Computed values

W3O3I5 in #14, spin-restricted / r²SCAN+rVV10 / E_form: -0.92 eV atom⁻¹